Computed values

formula, space group, system, method, remark, result
MgLa2GeO6, R-3, -, RS-DDH, -, calculated widest gap near the Fermi level 6.570 eV; calculated gap between filled and empty levels 6.570 eV
MgAl2SeS3, Cm, -, TM, doubtful, hole mass (harmonic mean over directions) 1.187 m_e
TaRu6Ga5, Cmmm, "(010) surface plane, t_film = 6.4 Å", r2SCAN, -, density of states within about 0.2 eV of the Fermi level 0.807 states/eV per atom
3C-metallic silver, -, "(311) surface plane, t_film = 4.9 Å", r2SCAN+SOC, -, density of states within about 0.2 eV of the Fermi level 0.261 states/eV per atom
BeCdZn2S4, Cm, "nitrogen substituting for sulfur (N(S)) (site 2 of 8), dopant: N, 12.5%", r2SCAN, -, calculated widest gap near the Fermi level 2.113 eV; calculated gap between filled and empty levels 0.000 eV
lanthanum orthovanadate (LaVO4), I41/a, "(001) surface plane, t_film = 14.8 Å", mTASK, -, ionization energy 6.9 eV
LiNi2Si, Fm-3m, "(110) surface plane, t_film = 3.9 Å", r2SCAN, -, work function 3.8 eV
ordered Mg0.5Zn0.5Se, Pmc21, -, MS0, -, electron effective mass 0.18 electron masses
Hf2Pd3In, P-3m1, "(10-10) surface plane, t_film = 8.0 Å", HSE06, -, calculated band gap 0.0 eV
MoCr3Rh4, I4/mmm, "(100) surface plane, t_film = 7.5 Å", r2SCAN, "not the ground state; doubtful: the run may have ended in a false, metastable or unconverged electronic or spin state", spin polarisation near the Fermi level 27.21 %
CaAuBi, Cmc21, "germanium substituting for bismuth (Ge(Bi)), 1 out of 8", r2SCAN, -, lattice constant a 4.750 Å; lattice constant b 8.240 Å; lattice constant c 7.865 Å; mean distance from the doped site to its 10 nearest neighbours 3.039 Å; change in volume per atom -2.064 %
Ca2Mg3Ir, P63/mmc, "(10-10) surface plane, t_film = 15.3 Å", r2SCAN+D3(BJ), -, work function 2.9 eV
elpasolite Rb2NaCrF6, -, -, HLE16, -, calculated gap between filled and empty levels 2.319 eV
Bi2SiO5, Cmc21, "Sb substituting for Bi, 1 in 8", r2SCAN-L, -, calculated widest gap near the Fermi level 2.923 eV; calculated gap between filled and empty levels 2.923 eV
Ca3Pt4Si2, C2/m, "neutral Pt vacancy (3-fold site), 27-atom cell", LDA, -, density of states within about 0.4 eV of the Fermi level 0.492 states/eV per atom
In2Ga3P4As, Imm2, -, r2SCAN, -, electron effective mass 0.10 electron masses
SrAgCu2, R3m, "(11-20) surface plane, t_film = 4.3 Å", PBEsol, -, surface energy 0.9 J/m²
La2CN3Cl, Cmmm, "neutral native carbon interstitial (C(i)), 28-atom supercell", HSEsol, -, calculated widest gap near the Fermi level 2.038 eV; calculated gap between filled and empty levels 2.038 eV
Ca2AlGeAs, P21/m, "(010) surface plane, t_film = 12.7 Å", HSEsol, -, ionization energy 3.9 eV
epsilon-tantalum(III) nitride, P-62m, -, mTASK, -, density of states within about 0.4 eV of the Fermi level 0.089 states/eV per atom
Sr3NiAu, C2/m, -, PET-OMat-S (machine-learned potential), -, bulk modulus 18 GPa
Y7Rh3, P63mc, "zirconium substituting for yttrium (Zr(Y)) (site 1 of 3), 1 out of 28", PET-OMat-S (machine-learned potential), -, substitution energy 0.3 eV
MnP-type nickel monogermanide, -, "(010) surface plane, t_film = 6.9 Å", PBEsol, -, work function 4.7 eV
YWN3, Cmcm, "(001) surface, 12.0 Å film", WC, -, electron affinity 4.7 eV
BaZn, P63/mmc, -, r2SCAN, -, volume 40 Å³ per atom
LaSc2In3, P4/mmm, "titanium substituting for scandium (Ti(Sc)), 1 out of 8", PBEsol, -, density of states within about 0.4 eV of the Fermi level 0.862 states/eV per atom
La2NiSb, Pnma, "(010) surface plane, t_film = 11.2 Å", r2SCAN, -, calculated band gap 0.0 eV
ordered Sr0.5Ca0.5Te2, P4/nbm, -, PBEsol, -, elastic constant C33 56.47 GPa; elastic constant C44 22.35 GPa; Poisson's ratio (Hill average) 0.265
Fe3PtPd3Ni5, Pm, "neutral Fe-on-Pd antisite (next to 4 Fe, 3 Ni, 3 Pd and 2 Pt), 24-atom cell, from the pure elements", r2SCAN+rVV10, doubtful: it includes the strain energy of another functional's geometry, formation energy 0.1 eV
ScZrCoGe2, C2/m, "titanium substituting for scandium (Ti(Sc)), dopant: Ti, 16.7%", HISS, -, density of states within about 0.4 eV of the Fermi level 0.312 states/eV per atom
Au4In10Bi, P-1, "neutral boron interstitial (B(i)), 30-atom supercell", r2SCAN+SOC, -, density of states within about 0.4 eV of the Fermi level 0.345 states/eV per atom
Ru3PtGeSi3, P4mm, "(110) surface plane, t_film = 4.2 Å", r2SCAN, -, work function 4.9 eV